First-principles data

According to transition-state theory on optB88-vdW//r2SCAN+rVV10, the reaction SiH(NMe2)3 → Si(NMe2)3* + H* (SiH(NMe2)3 = tris(dimethylamino)silane) at a full inhibitor layer of butanethiol (bound by BuSH → C4H9S* + ½ H2; 5.7 per nm²) on bare ruthenium(0001) (cell footprint 1.57 nm², gas pressure set to 10 Pa) (remark: not checked against measurements; from a constrained structure, not a true saddle; the final products' energy is unknown; the inhibitors move aside, over an unknown barrier; with estimated vibrations) has a lg(r_net / s⁻¹) per site, competing pathways excluded, T = 150 °C of -68.1, a lg(r_net / s⁻¹) per site, competing pathways excluded, T = 250 °C of -55.9 and a lg(r_net / s⁻¹) per site, competing pathways excluded, T = 350 °C of -47.5.
At the rev-vdW-DF2//r2SCAN+rVV10 level, the reaction Ru(EtCp)2 → C14H17Ru* + H* (by C-H scission; Ru(EtCp)2 = bis(ethylcyclopentadienyl)ruthenium) at a full inhibitor layer of (dimethylamino)trimethylsilane (bound by SiMe3(NMe2) → SiC5H14N* + ½ H2; 2.0 per nm²) on bare rhodium(111) (simulation cell cross-section 0.99 nm²) (remark: not checked against measurements; its electronic state is in doubt; r2SCAN+rVV10's magnetism here may be an artefact) shows an apparent barrier (transition state vs. separated reactants) of 0.10 eV, a ΔETS, inhibited minus uninhibited surface, each at its best site of 1.53 eV and a ΔE, separated reactants → adsorbed products of -0.56 eV.
According to optB88-vdW//r2SCAN+rVV10, HfCl4 adsorbed on a full inhibitor layer of aniline (bound by aniline → C6H6N* + H*; 1.7 per nm²) on bare amorphous HfO2 (1.19 nm² cell) (remark: not checked against measurements; one patch of a glass that a learned potential made) has a molecular ΔE_ads (negative for binding) of -2.19 eV.
At the r2SCAN+rVV10 level, the reaction MoCl5 → MoCl4* + Cl* at a full inhibitor layer of phenylphosphonic acid (bound by PhPO3H2 → PC6H6O3* + ½ H2; 2.0 per nm²) on bare tungsten(110) (simulation cell cross-section 1.48 nm²) (remark: not checked against measurements; from a constrained structure, not a true saddle) shows an apparent barrier (transition state vs. separated reactants) of -0.27 eV and a ΔETS, inhibited minus uninhibited surface, each at its best site of 6.49 eV.